Calculated properties

Q: What does PBEsol give for Al4AuPd in No. 166 (under an applied pressure of 2.5 GPa)?
A: The density of states N(E) averaged over approximately E_F ± 0.2 eV is 0.340 states/eV per atom.